r2SCAN run on cubic Nb₃Cr₃N (Fd3̄m, cubic), neutral vacancy on the niobium sublattice (V_Nb), Nb-rich finished: formation energy E_f = 3.94 eV